RPBE//r²SCAN+rVV10 gives the reaction H(surface) + 1/2 I2(g) → I(surface) + 1/2 H2(g) on Si(111):H, one H on each top Si atom, after substituting I for 0.9 H per nm² (1.15 nm² cell) (remark: r2SCAN+rVV10 missed its lab check on metals) an integral reaction energy at this coverage, averaged from zero coverage of -0.71 eV.
PBEsol on r²SCAN+rVV10 geometries gives Fe in place of Ti paired with a vacancy of O at the head-to-tail 90° domain wall on (101) in tetragonal PbTiO3 (charge +1, defect at (0.5, 0.5, 0.5) and (0.5, 0.5, 0) of the non-polar parent's cell, one defect per 89 Å² of wall) (remark: not checked against measurements; the periodic cell distorts the wall's potential step; uncorrected for its images' field, which can attract the wall; a lower bound) an overall energy barrier for the domain wall to pass the defect, easier direction of 0.284 eV and an overall energy barrier for the domain wall to pass the defect, harder direction of 0.406 eV.
PBE0-D3(BJ)//ωB97X-D3(BJ) predicts that the gas-phase dissociative ionization e⁻ + SnMeF3 → SnMeF2 + F⁺ + 2 e⁻ (remark: not checked against measurements) has a 0 K thermochemical threshold energy of 22.14 eV.
LDA on r²SCAN geometries gives slip by 1/3[-12-10] on (10-10) in aluminum nitride (P6_3mc) (between atomic planes 1.79 Å apart, with 2×10²⁰ free electrons per cm³) (remark: not checked against measurements) an unstable SFE with out-of-plane relaxation only of 2542 mJ/m².
B3LYP-D4/C-PCM gives the first transition state in the aqueous oxidation of the Si-H bond of SiH-H on an edge of a ten-atom cage cut from silicon and capped with H, as on a (100) face (a cluster model of silicon) by peracetic acid (3 further explicit waters, etchant at 1 mol/L, multistep oxidation; at this point: Si-O forms and 2 H transfers) a Si–H(leaving group) distance of 1.490 Å, a magnitude of the imaginary wavenumber of 372 cm-1, an interatomic distance r(Si-O) for the developing bond of 2.052 Å and a forming bond–leaving group bond angle of 87 degrees.
r²SCAN+rVV10 predicts that (cyclopentadienyl)tris(dimethylamido)hafnium adsorbed on a full inhibitor layer of 1,3-dimethylimidazol-2-ylidene (bound by IMe → C5H7N2* + ½ H2; 3.4 per nm²) on bare tungsten(110) (1.48 nm² cell) (remark: not checked against measurements) has a molecular ΔE_ads (negative for binding) of -0.84 eV.
ωB97M-V//ωB97X-D3(BJ) predicts that the vapor-phase elimination of atomic O from AlOF to give AlF (remark: not checked against measurements) has a D_0 of 3.97 eV.
RPBE-D3//r²SCAN+rVV10 predicts that hydroxylated monoclinic ZrO2(-111) (4.5 bridging OH per nm²) with adsorbed HI (coverage 0.75 per nm², intact) (remark: not checked against measurements; at best metastable, as a reacted form is lower in r2SCAN+rVV10) has an adsorption energy (negative if bound) of -0.38 eV.
r²SCAN+rVV10 gives α-PbO2-structured TiO2 with 2 Er replacing Ti and 1 vacant O site for every 16 formula units (lowest arrangement found, stress-free, space group P1) (remark: not checked against measurements; the α-PbO2-type cell is partly reconstructed; the α-PbO2-type cell's phonons weren't tested) a shortest crystallographic axis length of 4.625 Å, an intermediate unit-cell dimension of 4.993 Å, a largest lattice constant of 5.501 Å, a formula-unit volume of 31.74 Å³ and a maximum atomic displacement from ideal positions of 0.62 Å.
r2SCAN meta-GGA predicts that an In atom (neighbours O at 2.02, 2.09, 2.14 and 2.21 Å; H at 1.81 Å; nearest metal Zn at 3.01 Å; 1.81 Å from the defect) at an O vacancy holding two H (charge +2; as one H on metal and a hydroxyl; the missing O was bonded to 4 In; nearest metals In at 2.0 Å, In at 2.2 Å, In at 2.3 Å, In at 2.5 Å and Ga at 3.5 Å) in a-In–Ga–Zn–O with cation ratio In:Ga:Zn = 3:1:2 (remark: such values missed their lab check, which had only other elements; a learned potential made the glass; includes a lasting rearrangement of the glass; the sign means little, as η is near 1) has a ¹¹⁵In quadrupolar coupling constant C_Q of -187 MHz and an electric-field-gradient (EFG) asymmetry η of 0.99.
scalar-relativistic r²SCAN gives an isolated Zn⁰–Ru⁰ atom pair (lowest electronic state found) an E_HOMO at R = 2.2 Å of -4.26 eV and an E_HOMO at R = 2.4 Å of -4.36 eV.
rev-vdW-DF2//r²SCAN+rVV10 predicts that the reaction 1/2 H2(g) → H(surface) on clean Ir(111) surface after uptake of 3.9 H atoms/nm² (0.76 nm² cell) (remark: r2SCAN+rVV10 missed its lab check) has an integral reaction energy at this coverage, averaged from zero coverage of -0.51 eV and a mean reaction energy between 1.3 nm⁻² and this coverage of -0.52 eV.
RPBE//rev-vdW-DF2 gives SiHCH3* → CH3* + SiH* on Si-terminated tetragonal MoSi2(112) (remark: not checked against measurements; the surface itself rearranges) an energy change of the surface reaction, each species adsorbed on its own of -0.30 eV.
rev-vdW-DF2 gives a niobium film strained to the in-plane lattice constant of bare, tungsten-terminated WC(0001) (remark: the same calculation in r2SCAN+rVV10 missed its lab check on wetting; the program warned about an electronic state) a −E_ads per atom for the first monolayer, relative to free atoms (positive = bound) of 7.41 eV.
r²SCAN ΔSCF predicts that a substitutional cadmium impurity at the hafnium site in monoclinic hafnium oxide (charge -2, atom: Hf with 7 O at 1.95 to 2.30 Å, 3.9 Å from the defect) (remark: such values missed their lab check, which had only other elements; the frozen core may make Hf's shifts 10 to 20% too large) has a Hf 4f BE shift vs. pristine crystal of -0.58 eV, an initial-state Hf 4f binding-energy shift with respect to the pristine crystal of -0.58 eV and a screening contribution to the Hf 4f binding-energy shift with respect to the pristine crystal of 0.00 eV.
r²SCAN + SOC predicts that BaAg2 (P6/mmm) (r2SCAN structure) has a Fermi velocity averaged over the Fermi surface of 7.64 ×10⁵ m/s.
RPBE on rescaled r²SCAN geometries gives cleavage on the (311) plane of copper (Fm-3m) (cut between atomic planes 1.08 Å apart) (remark: not checked against measurements) a relaxed cleavage energy (sum over both faces, 1×1 cell) of 2.64 J m⁻², an unrelaxed cleavage energy (total for both faces) of 2.72 J m⁻² and an ideal cleavage strength (rigid separation, estimated at the opening where the r2SCAN stress peaks) of 17.7 GPa.
r2SCAN meta-GGA predicts that an added Zr atom in a-Ta4N5 (relaxed from the largest voids, mean over sites) (remark: not checked against measurements; a learned potential made the glass; the glass settled further at some sites) has a solution energy with bulk zirconium as the reference state of -1.24 eV.
r2SCAN meta-GGA predicts that a Ga atom (with a share of the trapped electrons; neighbours O at 1.85, 1.89 and 1.90 Å; nearest metal In at 2.67 Å; 5.32 Å from the defect) at interstitial H (charge -1; as a hydroxyl; nearest metals Ga at 2.4 Å, In at 2.4 Å, In at 2.7 Å, Ga at 2.9 Å and In at 2.9 Å) in a-In–Ga–Zn–O with cation ratio In:Ga:Zn = 5:1:3 (remark: a learned potential made the glass; the structure isn't a minimum in HSE06; metals trap two of the electrons, and in HSE06 such forms are almost never as stable as charge +1; includes a lasting rearrangement of the glass) has an excess s-electron population in the atomic sphere over that of the same atom in the absence of the defect of 0.08.
HSE06 on r²SCAN geometries gives indium arsenide (F-43m) (in tension along [110], other stresses relaxed) (remark: the same calculation in r2SCAN missed its lab check; a rough estimate, from a coarse k-mesh) an estimated ideal tensile strength σ_ideal at the r2SCAN peak-stress strain of 10.8 GPa.
DFT-LDA predicts that rutile-phase TiO2 with 1 substitutional C on the Ti sublattice per 8-formula-unit supercell (stress-free, space group Cm, the ideal rutile cell's axes a ≤ b) (remark: not checked against measurements; the cell is polar, so this may be a frozen ferroelectric's response; undoped rutile TiO2 comes out much too soft; includes local shifts around the defects) has a point-charge polarization with formal ionic charges of 34.9 μC/cm².
r²SCAN+rVV10 predicts that rutile TiO2 with 1 Si for Ti in 8 formula units ((001) film at +2% biaxial strain, space group C2) (remark: not checked against measurements) has a proportion of the valence band edge derived from oxygen states of 0.96, a Ti contribution to the conduction band minimum of 0.93 and an O contribution to the conduction band minimum of 0.07.
PBEsol on HSE06 geometries predicts that a silicon vacancy next to hydrogen in an interstitial position in α-quartz silica (P3_221) (charge -2, spin 1/2, about C1 symmetry, nucleus: Si with 4 O at 1.60 to 1.68 Å, 3.86 Å from the atom with the most spin) has an atomic spin population (Voronoi partitioning) of 0.002 electrons.
ωB97M-V//ωB97X-D3(BJ) gives vapor-phase SiH2 insertion into a bond of HfF4 producing Hf(SiH2F)F3 (remark: this method missed its lab check on activation energies) an enthalpy of the singlet transition state for step 2 of 2 relative to the separated reactants at 298 K of -101.8 kJ mol⁻¹.